crystal & space group & case & functional & remark & result & lab value \\
\hline
Ni3P-type GeTa$_{3}$ & - & +3% biaxial strain in the (001) plane, other dimensions held & BEEF-vdW & - & DOS within ~0.4 eV of E$_{F}$ 0.675 states/eV per atom & - \\
Mn$_{5}$Mo$_{3}$ & P4/mmm, #123 & - & DFT (LDA) & - & net magnetization 0.5 μB per atom & - \\
Hf2Ir2Co2InGa & P-4m2 & P-4m2 order with 33% unlike pairs & PET-OMat-S (machine-learned potential) & - & volume 16 Å^3/atom & - \\
Ag$_{2}$Pd$_{5}$Sb & I4/mmm, #139 & - & DFT (LDA) & - & calculated bandgap 0.0 eV & - \\
BrILu & P2$_{1}$/m, #11 & - & HSE06+D3(BJ) & - & ΔE$_{f}$ -1.7 eV per atom & - \\
Fe$_{3}$Sn$_{2}$ & R-3m, #166 & - & DFT (PBEsol) & - & volume 15 Å^3/atom & - \\
Se$_{2}$Zr & R-3m, #166 & - & DFT (LDA) & - & K$_{0}$ 36 GPa & - \\
O$_{12}$RuSr$_{8}$Ti & R-3, #148 & - & hybrid DFT (HSE06) & - & net magnetization 0.1 μB per atom & - \\
C40 CrSi$_{2}$ & P6$_{2}$22, #180 & -1.5% biaxial strain in the (0001) plane & LC-ωPBE & - & calculated bandgap 5.9 eV & unstrained CrSi2 (C40 hexagonal, P6222): band gap 0.35 eV (indirect) \\
C$_{2}$Mg & P4$_{2}$/mnm, #136 & - & hybrid DFT (HSE06) & - & energy at which optical absorption first reaches 10 per micrometre 5.830 eV; reflectance R at λ = 589 nm 11.47 %; real part of the complex refractive index at 589 nm 2.024; extinction coefficient at 589 nm 0.000; real part of the complex refractive index at 193 nm 2.920; extinction coefficient at 193 nm 1.168 & - \\
In4Ga2AlAs7 & C2 & +0.8% biaxial strain in the (001) plane & MACE-MPA-0 (machine-learned potential) & - & volume 27 Å^3/atom & - \\
Ag$_{2}$Cd$_{2}$GaIn & Pm, #6 & +1.2% biaxial strain in the (001) plane & DFT (r2SCAN) & - & DOS within ~0.2 eV of E$_{F}$ 0.305 states/eV per atom; strain energy E$_{s}$ 1.529 meV per atom; average in-plane normal stress (+ tensile, − compressive) 0.987 GPa & - \\
Ba$_{4}$Br$_{2}$C$_{2}$ClIN$_{4}$ & P1, #1 & - & DFT (r2SCAN) & - & ΔE$_{f}$ -1.7 eV per atom & - \\
Al$_{3}$O$_{7}$Sb & R3m, #160 & on the lattice of Al3PO7 & TASK & - & direction-averaged hole mass m$_{h}$ (harmonic mean) 2.164 m_0 & - \\
AlCo$_{4}$Ni$_{3}$ & P2/m, #10 & - & MACE-MPA-0 (machine-learned potential) & without LO-TO splitting & ω$_{max}$(Γ) 334 cm⁻¹ & - \\
CTa$_{2}$Zr & Cmmm, #65 & - & SG4 & - & lowest optical phonon frequency at Γ (imaginary shown as negative) 111.9 cm⁻¹ & - \\
Fe$_{2}$Mn & Cmcm, #63 & - & DFT (LDA) & - & DOS within ~0.2 eV of E$_{F}$ 1.200 states/eV per atom & - \\
AlGaS$_{2}$Te & Pmm2, #25 & +4.5% shear strain between [100] and [001] & DFT (PBEsol) & doubtful & direction-averaged hole mass m$_{h}$ (harmonic mean) 1.761 m_0 & - \\
Pd5Au2Cu & I4/mmm & +0.75% uniaxial strain along [100] & EAM (force field) & - & strain energy E$_{s}$ 0.298 meV per atom; uniaxial tensile stress (negative in compression) 0.850 GPa & - \\
AuBiSr & P6$_{3}$/mmc, #194 & - & vdW-DF3-opt2 & - & K$_{0}$ 46 GPa & - \\
TiNi2Pt & P4/mmm & - & DFT (r2SCAN) & - & ΔE$_{f}$ -0.7 eV per atom & - \\
Al$_{2}$Co$_{8}$TaW & P3m1, #156 & - & HISS & - & DOS within ~0.4 eV of E$_{F}$ 0.337 states/eV per atom; spin polarisation of the electronic states near the Fermi level 5.71 %; maximum local spin moment 1.990 Bohr magnetons & - \\
Bi$_{2}$CaHg$_{2}$Na$_{2}$ & R-3m, #166 & +2% biaxial strain in the (0001) plane, other dimensions held & hybrid DFT (HSE06) & - & DOS within ~0.2 eV of E$_{F}$ 0.291 states/eV per atom; strain energy E$_{s}$ 5.778 meV per atom; average in-plane normal stress (+ tensile, − compressive) 1.451 GPa & - \\
K$_{3}$O$_{4}$Sb & P-43n, #218 & -4.5% biaxial strain in the (001) plane, other dimensions held & PET-OMat-S (machine-learned potential) & - & strain energy E$_{s}$ 23.37 meV per atom; average in-plane normal stress (+ tensile, − compressive) -4.358 GPa & - \\
Mg$_{2}$O$_{6}$SbY & R3, #146 & - & DD-r2SCANH & - & calculated bandgap 6.7 eV & - \\
FNa$_{3}$Te & Pm-3m, #221 & +1.5% biaxial strain in the (001) plane, other dimensions held & PBEsol+D3(BJ) & - & m$_{e}$* 0.23 m_0 & - \\
AgIn$_{4}$LiPb$_{2}$Sr$_{2}$ & Amm2, #38 & - & hybrid DFT (HSE06) & - & DOS within ~0.2 eV of E$_{F}$ 0.152 states/eV per atom & - \\
CdPb$_{3}$Se$_{4}$ & I4/mmm, #139 & I4/mmm order & PET-OMat-S (machine-learned potential) & - & volume 29 Å^3/atom & - \\
Ge$_{3}$Se$_{2}$Te & P2/m, #10 & - & DFT (PBEsol) & - & volume 23 Å^3/atom & - \\
Bi$_{2}$Ga$_{3}$N & P4/mmm, #123 & - & hybrid DFT (HSE06) & - & volume 21 Å^3/atom & - \\
ilmenite NiTiO3 & R-3 & +2% uniaxial strain along [0001] & MACE-MPA-0 (machine-learned potential) & - & strain energy E$_{s}$ 2.835 meV per atom; uniaxial tensile stress (negative in compression) 4.418 GPa & - \\
Ca2Zn5Al2 & P4/mmm & - & DFT (r2SCAN) & doubtful & DOS within ~0.2 eV of E$_{F}$ 0.392 states/eV per atom & - \\